Simulation summary

Al1 Mg4 Nb1 O8 (#216)
functional: GGA-PBEsol
theoretical energy band gap: 3.70 eV